{"formula": "Bi at the Σ5 (210)[001] symmetric tilt grain boundary in fcc Al", "case": "one solute atom per 0.89 nm²", "xc": "r2SCAN", "remark": "not checked against measurements", "free-surface segregation energy from a substitutional site in bulk Al (negative if bound) (solute at its most stable site on either fracture surface) [eV]": -2.73}